Calculated properties

At the r2SCAN meta-GGA level, monoclinic Mn4FeGa (space group C2/m) shows an atomic volume of 13 Å³/atom.

At the r2SCAN meta-GGA level, the (116) surface of Fe3Rh4Si (space group I4/mmm) shows a surface energy per unit area of 2.1 J/m².

According to r2SCAN meta-GGA, Ruddlesden-Popper Ba3Zr2S7 (space group I4/mmm) has a total magnetic moment per atom of 0.0 μB/atom.

At the the study of a defect (r2SCAN, along one configuration coordinate) level, an As_S center in orthorhombic scandium(III) sulfide (Sc2S3) (space group Fddd) shows a full width at half maximum of the defect emission at 300 K of 0.34 eV and a defect Huang-Rhys factor S of 10.2.

According to HSE06 hybrid DFT, hexagonal Ba4Ta2O9 (space group P-6) has an E_form of -3.0 eV per atom.

At the r2SCAN+rVV10 level, monoclinic AgZnGaTe3 (space group Cm) shows a mass per unit volume of 5.87 g cm⁻³, a ΔE vs. competing phases of 17 meV/atom and a cohesive energy of 2.93 eV per atom.

At the r2SCAN meta-GGA level, a C_i center in orthorhombic La4Pd3Sn (space group Pmm2) shows an E_b of one added C atom of -0.71 eV, a ΔV_rel(C_i) of 3.0 Å^3 and a M_tot(host cell + one C atom) − M_tot(host cell) of 0.00 μ_B.

In the lab, ErPdSb (F-43m) shows a Young's modulus of 123 GPa (half-Heusler, polycrystal, PEM). At the r2SCAN meta-GGA level, half-Heusler ErPdSb shows a shear modulus of 50 GPa and a tensile modulus of 128 GPa.

According to r2SCAN+rVV10, a rhombohedral Y4CuTe3(01-18) slab (space group R-3m) has an E_vac − E_F of 3.1 eV.

According to DFT (PBEsol), rhombohedral Sc3S2 (space group R-3m) has a mass per unit volume of 3.50 g cm⁻³, a ΔE vs. competing phases of 27 meV/atom and a density of states at the Fermi level of 1.06 per eV per atom.

According to r2SCAN meta-GGA, RbO3 (space group P21) has a mass per unit volume of 3.14 g cm⁻³, a ΔE vs. competing phases of 51 meV/atom and a cohesive energy of 2.95 eV per atom.

According to r2SCAN meta-GGA, CdSiN2 (space group Pna21) has a mass per unit volume of 5.91 g cm⁻³, a ΔE vs. competing phases of 17 meV/atom and a cohesive energy of 4.55 eV per atom.